Mg2 Na4 S3 Se1 (Pmm2) | DFT (PBEsol) | configurational energy (Fmm2 ordering taken as zero) 0.878 meV per atom
Al3 O6 Y1 (R-3) | MACE-MPA-0+D3(BJ) (machine-learned potential) | formation energy from the elements -3.3 eV per atom
Fe3NiB4 (Pmn21), +0.75% biaxial strain in the (100) plane | SevenNet-0 (machine-learned potential) | volume per atom 8 Å^3/atom
B1 Ga1 N4 Y2 (P3m1) | DFT (PBE) | directionally averaged hole effective mass (harmonic mean) 1.303 m₀